{"formula": "CH2CHCC adsorbed on Rh(100)", "xc": "rev-vdW-DF2", "remark": "this method missed its lab check", "reaction energy of formation from gaseous CH4 and gaseous H2 [eV]": 3.43}
{"formula": "O_i in a-In-Zn-O (In:Zn = 5:1)", "case": "where, in charge state 0, a peroxide bond joins an O with 2.12 and 2.19 Å bonds to In and an O with 2.18 and 2.42 Å bonds to In, E_F at the conduction band bottom, referenced to half the energy of O2", "xc": "HISS", "remark": "a learned potential made the glass; not checked against measurements, and a related check on crystals missed; one site in one model", "E_f (q = -2) [eV]": -0.81}